{"formula": "film of Ba3SiO5(112) [I4/mcm] on BeSe(110) [F-43m]", "xc": "r2SCAN+rVV10", "work of separation [J/m²]": 0.247, "shortest distance across [Å]": 3.18, "interface dipole [eV]": -0.854}
{"formula": "Hf5Ge3 on Si(001)", "xc": "r2SCAN with HSE06 band edges", "electron barrier [eV]": 0.269, "hole barrier [eV]": 0.850}
{"formula": "Ni3Si(100) [Pm-3m] on top of Ag2SiS3(001) [P2_1/c]", "xc": "r2SCAN+rVV10 with HSE06 band edges", "remark": "this method failed a lab check: a barrier's change between two metals on one substrate", "electron barrier [eV]": 1.21, "hole barrier [eV]": 1.30}
{"formula": "hexagonal LaMgGa", "sg": "#189", "xc": "r2SCAN", "work of adhesion to Mg(0001) by r2SCAN [J/m²]": 1.18, "wetting ratio with Mg(0001) by r2SCAN": 0.969}
{"formula": "tetragonal Ta2Cu", "sg": "#140", "xc": "r2SCAN+rVV10", "bulk modulus [GPa]": 218}
{"formula": "Cd0.5625Zn0.4375S/Mg0.75Cd0.25S heterojunction on a (001) GaAs substrate", "xc": "HSE06 + spin-orbit coupling", "electron barrier from the first layer into the second [eV]": 0.618, "hole barrier from the first layer into the second [eV]": 0.577, "theoretical first layer's gap [eV]": 2.51, "theoretical second layer's gap [eV]": 3.71}
{"formula": "film of Y3Ge5(001) [Fdd2] on Pt(110) [Fm-3m], lattice match 4", "xc": "r2SCAN+rVV10", "work of separation [J/m²]": 4.20, "shortest distance across [Å]": 2.44, "contact potential [eV]": -1.05}
{"formula": "Pna21 CdP2(100) on Pnma GdGaO3(100)", "xc": "r2SCAN+rVV10 with HSE06 band edges", "remark": "4f levels left out", "valence offset (film less substrate) [eV]": 3.12, "conduction offset (film less substrate) [eV]": -0.585}